Calculated properties

Crystal  Space group  System  Theory  Remark  Result
tetragonal LiCd2AlSe4  I-4  Pb_{Al}, 1 in 5  PBEsol+D3(BJ)  -  net spin magnetic moment per cell 0.926 Bohr magnetons; maximum site-projected spin moment 0.096 Bohr magnetons
tetragonal Rb3MnH5  I4/mcm  V_{Mn}×, 36-atom cell  optB88-vdW  not the ground state  net spin magnetic moment per cell 13 Bohr magnetons; maximum site-projected spin moment 4.159 Bohr magnetons
rhombohedral ordered In0.125Ga0.375Al0.5P  R3m  Pb_{Al} (site 2 of 4), 1 in 12  DFT-r2SCAN  doubtful  net spin magnetic moment per cell 0.125 Bohr magnetons; maximum site-projected spin moment 0.017 Bohr magnetons
monoclinic ZrGeO4  C2/c  Ru_{Zr}, 1 in 4  MS2  -  net spin magnetic moment per cell 2 Bohr magnetons; maximum site-projected spin moment 1.487 Bohr magnetons
tetragonal ordered Mg0.375Cd0.375Zn0.25Se  P-4  V_{Mg}× (site 2 of 2), 32-atom cell  DFT-PBEsol  doubtful: the moment doesn't fit the electron count, so bands are partly filled on this k-mesh  net spin magnetic moment per cell 0.570 Bohr magnetons; maximum site-projected spin moment 0.056 Bohr magnetons
monoclinic CaGa4O7  C2/c  Mo_{Ga} (site 2 of 2), 1 in 16  DFT-PBEsol  doubtful: the moment doesn't fit the electron count, so bands are partly filled on this k-mesh  net spin magnetic moment per cell 1.963 Bohr magnetons; maximum site-projected spin moment 0.959 Bohr magnetons
triclinic Li4MoO5  P-1  H_{O} (site 2 of 5), 1 in 20  DFT-PBEsol  -  net spin magnetic moment per cell 1 Bohr magnetons
trigonal Ba3SrTa2O9  P-3m1  Rb_{Ba} (12-fold site), 16.7% Rb  DFT-r2SCAN  -  net spin magnetic moment per cell 0.999 Bohr magnetons; maximum site-projected spin moment 0.112 Bohr magnetons
rhombohedral Ag2Cr3TaS8  R-3m  V_{S}× (next to 1 Ag and 3 Cr), 28-atom cell  r²SCAN+rVV10  -  net spin magnetic moment per cell 18 Bohr magnetons; maximum site-projected spin moment 2.935 Bohr magnetons
double perovskite LiLa2SbO6  -  H_{i}×, 40-atom cell  r²SCAN+rVV10  -  net spin magnetic moment per cell 1 Bohr magnetons; maximum site-projected spin moment 0.166 Bohr magnetons
trigonal YF3  P-3c1  Li_{i}×, 24-atom cell  rSCAN  -  net spin magnetic moment per cell 1 Bohr magnetons; maximum site-projected spin moment 0.254 Bohr magnetons
monoclinic Na2MnNiO4  P2/m  Mn_{Ni}×, 32-atom cell  TM  -  net spin magnetic moment per cell 19 Bohr magnetons; maximum site-projected spin moment 2.448 Bohr magnetons